[PBEsol] IrV2Te6(100) in C2/m, 9.6 Å thick layer: net spin moment = 0.33 Bohr magnetons per atom
[r2SCAN-L] CrMo7N8 in P3m1, F_N center (site 4 of 4), 12.5% F substitution: DOS within ~0.4 eV of EF = 0.462 states/eV per atom
[r2SCAN] TaPd3 in P63/mmc: C33 = 377.9 GPa, C44 = 64.40 GPa, Voigt-Reuss-Hill Poisson ratio ν_VRH = 0.321, longitudinal wave speed cL in a polycrystal = 5.061 km s⁻¹, shear sound speed (polycrystalline) = 2.599 km s⁻¹, Debye temperature from elastic constants = 349.7 K
[r2SCAN] CdI2-type CoBr2, isolated sheet, layer count 1: ionization energy = 6.64 eV
[HSE06] Zn2Sr3Ba(110) in P4mm, 8.3 Å thick layer (remark: doubtful: it includes the strain energy of another functional's geometry): surface formation energy = 0.43 J/m²
[r2SCAN] HfAuAg in P4/nmm: DOS within ~0.2 eV of EF = 0.448 states/eV per atom
[r2SCAN] TiTa2Mo in Immm, Sn substituting for Ta, 1 in 18: energy of substitution = -0.16 eV
[PBEsol] ZrY2N3 in I4/mmm: DOS within ~0.4 eV of EF = 0.186 states/eV per atom